Computed values

formula & case & functional & remark & impurity-induced excess boundary resistance (resistance × area) [fΩ m²] & areal resistance [fΩ m²] & mean electron reflection probability [%] & ballistic Landauer conductance per unit area [×10¹⁵ S/m²] \\
\hline
O segregated to the Σ3 (112)[1$\bar{1}$0] coherent twin STGB in body-centred cubic W & interstitial solute, N/A = 2.71 nm⁻² & LAK + Landauer transport & the same calculation in r2SCAN missed its lab check on pure metals' clean boundaries; may not be converged & 0.2 & 1.30 & 48.8 & 0.3742 \\